N on O's site in amorphous In-Ga-Zn oxide (In:Ga:Zn = 2:1:3), at an O site originally bonded to Zn at 1.98 Å, Zn at 2.02 Å, In at 2.07 Å, In at 2.23 Å
functional: HSE06 (relaxed in HSE06)
remark: a learned potential made the glass; not checked against measurements, and a related check on crystals missed; the RPA puts such levels lower in energy; one site in one model
(+1/-1) level's depth below the conduction band minimum: 0.99 eV

bare Mo(110), reaction Ru(tmm)(CO)3 → C7H5O3Ru* + H* (by C-H scission; Ru(tmm)(CO)3 = tricarbonyl(trimethylenemethane)ruthenium) at a full inhibitor layer of 3-hexyne (bound by hexyne → C6H9* + ½ H2; 3.3 per nm²), less one molecule per cell,, 1.54 nm² cell
functional: r²SCAN+rVV10
remark: not checked against measurements; an unconfirmed saddle
ΔE‡ relative to the separated reactants: -0.21 eV
E_TS − E_IS, with the adsorbed state as initial state (IS): 1.53 eV
inhibitor-induced shift in transition-state energy (inhibited minus uninhibited surface, each at its best site): 4.97 eV

isolated neutral Y–Re atom pair, lowest electronic state found, classical scattering by the repulsive part of the potential, by centre-of-mass energy
functional: scalar-relativistic PBE0
remark: not checked against measurements
momentum-transfer cross section at 100 eV: 4.80 Å²
momentum-transfer cross section at 300 eV: 3.22 Å²
momentum-transfer cross section at 1000 eV: 1.88 Å²
momentum-transfer cross section at 3000 eV: 1.04 Å²

C interstitial in a Ti3AlC(001)/monoclinic HfO2(001)/Ti3AlC(001) stack, in the electrode's outer plane at interface 1, 7.5×10¹³ per cm²
functional: DFT-HSE06
remark: one site in one model; run without spin
Bader charge of the C atom: -2.58 e

single Ag atom adsorbed on Ti(0001)
functional: RPBE
remark: the same calculation in r2SCAN+rVV10 missed its lab check on metal adatoms
adsorption energy referenced to the isolated gas-phase atom (negative if bound): -2.405 eV

aqueous equilibrium [TaO(OH)3(H2O)2] + HSO3⁻ + H⁺ ⇌ [Ta(SO3)(OH)3(H2O)] + 2 H2O, ligand, in any protonation state: sulfite
functional: r²SCAN-D4/SMD//B3LYP-D4 with no outer waters and a literature proton hydration energy
remark: not checked against measurements, and ωB97M-V/SMD's mean absolute error on binding constants is 8.1 log units
log K at 25 °C: 8.9

Nb2CS MAX phase, r2SCAN structure
functional: r²SCAN + Boltzmann transport with a constant mean free path
remark: this method missed its lab check; a component's sign depends on the scattering that is assumed; the bands' parts of the mean Hall coefficient nearly cancel, so unequal scattering could change even its sign; so anisotropic that a polycrystal's value can lie far from the mean
ordinary Hall coefficient R_0 at 295 K in a weak field parallel to a (negative for electron-like carriers): 0.768 ×10⁻¹⁰ m³/C
R_H (ordinary, B → 0, B ∥ c, T = 295 K, negative if electron-like): -0.185 ×10⁻¹⁰ m³/C
direction-averaged initial slope dρ_H/dB of the ordinary Hall resistivity at 295 K (negative if electron-like): 0.450 ×10⁻¹⁰ m³/C

amorphous InGaZnO4 (cooled at 3 K/ps), Ga atom (bonded to 4 O; 3.61 Å from the defect) at an O vacancy (charge 0; the missing O was bonded to 3 In; nearest metals In at 1.9 Å, In at 2.0 Å, In at 2.1 Å, Zn at 2.9 Å and Ga at 3.4 Å)
functional: HSE06 on r²SCAN geometries
remark: such values missed their lab check; a learned potential made the glass
⁷¹Ga quadrupolar coupling constant C_Q: 12.7 MHz

Pt2Si (space group I4/mmm), in tension along [110], other stresses relaxed
functional: DFT-r2SCAN
remark: this method missed its lab check
ideal strength to Young's modulus ratio: 0.018

nickel (space group Fm-3m, no. 225), 1/2⟨110⟩ dislocation with its line perpendicular to the Burgers vector, Burgers vector 1/2⟨110⟩, line along ⟨112⟩, glide plane (111), dipole array with cores 22 Å apart
functional: r²SCAN on RPBE geometries
remark: not checked against measurements
line energy of the dislocation, sum of core energy and elastic strain energy: 0.961 eV/Å

Ni segregant at the Ti-terminated Ir(111)/TiN(111) coincidence interface, substituting for Ir 1.2 Å from the interface plane, one solute atom per 1.02 nm², matched at 16:13 surface cells, rotated by 13.9°, TiN strained by 0.8% and 0.8%
functional: DFT-r2SCAN
remark: not checked against measurements; an idealized interface, with no sites tried inside the TiN
segregation energy from substitutional solution in bulk iridium (negative when the solute is bound): -0.21 eV

silicon (110), monolayer hydrogen-terminated (one H per top Si atom), after 4.8 H per nm² are replaced by bromine, removal of one surface atom as SiBr2(g), 1.25 nm² cell
functional: r²SCAN+rVV10
remark: not checked against measurements; an upper bound
minimum removal energy over the sites sampled, any ligands coming from the surface: 5.19 eV

a 3-layer stack of WSe2 in AbA CaC AbA stacking, sites lettered from the bottom, anions in capitals, doped by two symmetric gates, carriers at 300 K, atoms held fixed
functional: r²SCAN+rVV10
remark: not checked against measurements
fraction of free carriers localised on layer 1 from the bottom at a hole concentration of 3×10¹³ cm⁻²: 0.27
fraction of free carriers localised on layer 2 from the bottom at a hole concentration of 3×10¹³ cm⁻²: 0.45
fraction of free carriers localised on layer 3 from the bottom at a hole concentration of 3×10¹³ cm⁻²: 0.27
fraction of free carriers localised on layer 1 from the bottom at a hole concentration of 1×10¹³ cm⁻²: 0.24
fraction of free carriers localised on layer 2 from the bottom at a hole concentration of 1×10¹³ cm⁻²: 0.53
fraction of free carriers localised on layer 3 from the bottom at a hole concentration of 1×10¹³ cm⁻²: 0.24

gas-phase ion-pair dissociation e⁻ + RuCl2(NH2) → RuCl(NH2)⁺ + Cl⁻ + e⁻
functional: CCSD(T)//ωB97X-D3(BJ)
remark: not checked against measurements
thermochemical threshold at 0 K: 7.99 eV

a-Zr2Al2O7, reaction Al-O + HF → Al-F + H-O of one molecule with one Al-O bond, at one 1.75 Å bond picked for a low transition state, with the attacked Al bonded to 4 O, and the leaving O to 2 Al and 1 Zr at angles of 108° and 112° to the bond
functional: rev-vdW-DF2 on r²SCAN+rVV10 geometries
remark: the same calculation in r2SCAN+rVV10 missed its lab check on reaction energies; a learned potential made the glass; other bonds change too; the search is unsure in glasses with a metal; the molecule falls apart with no barrier; the attacked bond doesn't fully break
energy change on reaction, starting from the free gas and the gas-free glass (negative when favoured): -0.70 eV

monoclinic arsenic tritelluride, Mg_As defect, on the 4i site with 6 Te neighbours at a mean 2.88 Å, in the growth that favours it most, with chemical potentials relative to the elements of -2.12 eV for Mg and 0 eV for As
functional: r²SCAN+rVV10 with HSE06 band edges
remark: not checked against measurements
defect formation energy at the valence band maximum (q = +1): 0.96 eV
defect formation energy at the valence band maximum (q = -1): 0.75 eV
ΔH_f (E_F = E_VBM + E_g/2): 0.37 eV

amorphous GaZnO_x (Ga/Zn = 1/5), O atom (bonded to 1 Ga and 2 Zn; 3.35 Å from the defect) at interstitial H (charge -1; as a hydroxyl; nearest metals Zn at 2.3 Å, Zn at 2.4 Å, Ga at 2.5 Å, Zn at 2.5 Å and Zn at 2.6 Å)
functional: DFT-r2SCAN
remark: not checked against measurements; a learned potential made the glass; it may ionize in a larger cell; metals trap two of the electrons, and in HSE06 such forms are almost never as stable as charge +1; includes a lasting rearrangement of the glass; without the cell's charged background, about 0.2 eV higher per unit of positive charge; with the core hole its sign may differ
initial-state O 1s core-level binding energy shift relative to the O average in the defect-free film: -0.24 eV
initial-state O 1s core-level binding energy shift relative to the same atom in the defect-free structure: -0.08 eV

Ta(N(CH3)2)5 adsorbed on N-terminated ε-TaN(10-11)
functional: optB88-vdW//rev-vdW-DF2
remark: the same calculation in rev-vdW-DF2 missed its lab check on binding energies; some starts fell apart, so it may be short-lived
ΔG_ads (harmonic approximation, 200 °C, 10 Pa): -0.93 eV
ΔG_ads (harmonic approximation, 300 °C, 10 Pa): -0.53 eV
ΔG_ads (harmonic approximation, 400 °C, 10 Pa): -0.15 eV

amorphous Si3N4 with surface densities of 4.3 NH2 and 4.3 NH per nm², benzaldehyde adsorbed, 1.16 nm² cell
functional: transition-state theory on r²SCAN+rVV10
remark: not checked against measurements; one patch of a glass that a learned potential made; the slab has a lower form
Arrhenius activation energy for molecular desorption (250 °C): 0.71 eV
log10 of the frequency factor for molecular desorption in s⁻¹ at 250 °C: 17.2
log10 of the molecular desorption rate constant in s⁻¹ at 150 °C: 8.7
log10 of the molecular desorption rate constant in s⁻¹ at 250 °C: 10.3
log10 of the molecular desorption rate constant in s⁻¹ at 350 °C: 11.4
log10 of the molecular desorption rate constant in s⁻¹ at 450 °C: 12.2

barium zinc silicide BaZnSi (space group P63/mmc, no. 194), r2SCAN structure
functional: r²SCAN + Boltzmann transport with a constant relaxation time
remark: this method missed its lab check on Hall coefficients for a constant mean free path; the mean Hall coefficient's sign depends on the scattering that is assumed; so anisotropic that a polycrystal's value can lie far from the mean
ordinary Hall coefficient R_0 at 295 K in a weak field parallel to a (negative for electron-like carriers): -12.7 ×10⁻¹⁰ m³/C
R_H (ordinary, B → 0, B ∥ c, T = 295 K, negative if electron-like): 44.4 ×10⁻¹⁰ m³/C
direction-averaged initial slope dρ_H/dB of the ordinary Hall resistivity at 295 K (negative if electron-like): 6.34 ×10⁻¹⁰ m³/C

SiO2 layer on the (001) surface of silicon, Si atom (bonded to 1 H at 1.46 Å and 3 O at 1.62 to 1.64 Å; 3.1 Å into the amorphous SiO2 from the interface) in a stack
functional: DFT-HSE06
remark: one small model of the interface
ground-state intrinsic atomic orbital (IAO) charge on the silicon atom: 1.56 e

α-aluminum oxide (space group R-3c, no. 167), Os_Al defect, net spin 1 μB at charge -4 and 2 μB at charge -5, in a metastable form at charge -4
functional: HISS
remark: one charge is never the lowest (negative U); the same atoms are lower as another defect; an unsure charge correction; such barriers missed their lab check, and real ones can be far lower
electron capture barrier E_b (classical, CCD, initial charge state q = -4): 0.00 eV
Marcus electron-capture barrier, q = -4: 0.00 eV

isolated neutral Sc–Bi atom pair, lowest electronic state found, head-on collision, by centre-of-mass energy
functional: scalar-relativistic ωB97M-V
remark: not checked against measurements
distance of closest approach at 300 eV: 0.904 Å
distance of closest approach at 1000 eV: 0.652 Å
distance of closest approach at 3000 eV: 0.4612 Å

the gas-phase oxygen transfer RhCl(CO) + N2O → RhOCl(CO) + N2
functional: ωB97X-D3(BJ)
entropy of activation at 298 K and 1 bar relative to the separated reactants on the triplet path: -127.0 J/(mol K)
zero-point energy contribution to the activation enthalpy relative to the separated reactants on the triplet pathway: -4.3 kJ mol⁻¹

isolated neutral Si–Rb atom pair, lowest electronic state found, spin-unrestricted
functional: scalar-relativistic PBE0
remark: unlike r2SCAN's
excess of α over β electrons at an interatomic distance of 0.6 Å: 1
excess of α over β electrons at an interatomic distance of 1 Å: 1

porous organosilicate glass (SiCOH) with two methyl groups to three Si (modelled as Si27C18O45H54), reaction Si-O + H2 → Si-H + H-O of one molecule with one Si-O bond, at one 1.63 Å bond picked as typical, with the attacked Si bonded to 3 O and 1 C, and the leaving O to 2 Si at an angle of 133° to the bond
functional: PBE0-D3(BJ) on r²SCAN+rVV10 geometries
remark: barely checked against measurements; the glass is a bond-switching model; probably about 0.2 eV too low, to judge by coupled cluster on molecules
energy of the transition state with respect to the separated reactants (free molecule and glass): 2.68 eV
activation barrier ΔE‡ referenced to the molecule's most stable precursor state at the bond: 2.78 eV

Sn on In's site with added H near the interface of amorphous Al2O3 on amorphous In3GaZn2O8, 0.0 Å into the amorphous Al2O3 from interface 1
functional: DFT-HSE06
remark: one site in one model; not checked against measurements
E_b (positive if bound) vs. interstitial H 5.3 Å into amorphous In3GaZn2O8, E_F at the valence band maximum of amorphous In3GaZn2O8: -0.66 eV
binding energy versus interstitial H 5.3 Å into amorphous In3GaZn2O8, positive if bound, E_F at the center of the a-In3GaZn2O8 band gap: -0.66 eV
H dissociation energy to interstitial H 5.3 Å into a-In3GaZn2O8, E_F at the CBM of a-In3GaZn2O8: -0.66 eV

isolated neutral Cu–Cd atom pair, lowest electronic state found, spin-unrestricted
functional: scalar-relativistic LDA
remark: unlike r2SCAN's
excess of α over β electrons at an interatomic distance of 0.5 Å: 1
excess of α over β electrons at an interatomic distance of 0.8 Å: 1

Hf0.5Zr0.5O2:(Al,F) in the polar Pca2₁ phase, 12.5% cation-site Al and 6.25% anion-site F, stress-free, one quasi-random Hf14Zr14Al4O60F4 cell, lowest unconstrained path found for polarization reversal in 32 formula units
functional: DFT-r2SCAN
remark: not checked against measurements; a more distorted form of the stress-free polar phase is lower
polarisation switching barrier: 38.8 meV per formula unit

Ru(cyclo[CCHCHCHCHCH])(chd) adsorbed on Ru(0001), chd: 1,3-cyclohexadiene
functional: rev-vdW-DF2
q_Bader(ads): -0.30 e
ΔWF on adsorption, 1.59 nm² per adsorbate: -1.00 eV
largest harmonic frequency of the adsorbed species: 3088 cm⁻¹

SiO2(0001) (α-quartz, 9.7 geminal SiOH/nm²), etch step (*O)SiF3 + HCl(g) + H2O(g) → *OH + H2O(g) + SiClF3(g) (HCl breaking the last Si-O back bond, with H2O as the proton's relay; once the site has reacted with 1 HF), 1.44 nm² cell
functional: RPBE//r²SCAN+rVV10
remark: not checked against measurements; a proton is already shared or passed in the adsorbed state
E(slab with both reactants co-adsorbed) − E(slab) − ΣE(isolated molecules): -0.41 eV

gaseous OsF3, name: osmium trifluoride
functional: ωB97M-V//ωB97X-D3(BJ)
2S+1 (ground state): 4